Computed values

compound & case & theory & remark & electronic energy of the fourth transition structure (breaking of the In–As bond) measured from the reactants at infinite separation [kJ mol⁻¹] & E_elec(PC) rel. to isolated reactants [kJ mol⁻¹] \\
\hline
the aqueous oxidation of the In-As bond of In(OH)2(H2O)-AsH2 (a cluster model of InAs) by H2O2 & no further explicit waters, etchant at 1 mol/L, multistep oxidation & ωB97M-V/SMD//B3LYP-D4 & this method missed its lab check; includes the metal's uptake of water; the metal may hold too few waters & -285.9 & -305.8 \\